First-principles data

InGaZnO4 quenched into the amorphous state at 270 K ps⁻¹, In atom (with a share of the trapped electrons; neighbours O at 2.10, 2.24 and 2.25 Å; nearest metal Zn at 3.02 Å; 3.65 Å from the defect) at interstitial H (charge -1; as a hydroxyl; nearest metals Zn at 2.2 Å, Zn at 2.3 Å, In at 2.5 Å, In at 2.6 Å and In at 2.7 Å) / r²SCAN (remark: not checked against measurements; a learned potential made the glass; metals trap two of the electrons, and in HSE06 such forms are almost never as stable as charge +1; includes a lasting rearrangement of the glass; without the cell's charged background, about 0.2 eV higher per unit of positive charge; with the core hole its sign may differ) / initial-state In 1s binding-energy shift (relative to its element's mean in the defect-free film) 0.25 eV / initial-state In 1s binding-energy shift (relative to the same atom without the defect) 0.20 eV
F-covered amorphous HfO2 (6.7 F atoms/nm²), reaction HfI* + F* + SiI4(g) → HfI2* + SiFI3(g) at a top Hf atom (originally bonded to 5 F and 1 O), periodic surface cell, 1.19 nm² in area / HSE06-D3(BJ)//r²SCAN+rVV10 (remark: not checked against measurements; a state may be metastable; one patch of a glass that a learned potential made; the surface is metastable, as it has a lower form) / reaction energy of the ligand's uptake -0.15 eV
gaseous MoI5, name: molybdenum pentaiodide / r²SCAN-D4//ωB97X-D3(BJ) (remark: not checked against measurements; a ground state's spin is unsure) / adiabatic ionization energy (the cation is rearranged) 7.90 eV
α-cristobalite SiO2(101) with 4.9 single silanols per nm², C atom (in C10H23MoN3; bonded to N and 3 C; one of 2 alike) of the adsorbed product of the step O-Mo(NtBu)2(NMe2)* + O → O-Mo(NtBu)2(NMeCH2)* + OH (earlier: Mo(NtBu)2(NMe2)2 binds at O-H and loses NMe2 as HNMe2), coverage 0.61 per nm² / r²SCAN ΔSCF on r²SCAN+rVV10 geometries (remark: not checked against measurements; the product may have lower forms) / core-level C 1s binding-energy shift (relative to C bonded to N and 3 C in gaseous Mo(NtBu)2(NMe2)2) 0.18 eV / initial-state part of the C 1s shift (relative to C bonded to N and 3 C in gaseous Mo(NtBu)2(NMe2)2) 0.68 eV / final-state (screening) part of the C 1s shift (relative to C bonded to N and 3 C in gaseous Mo(NtBu)2(NMe2)2) -0.50 eV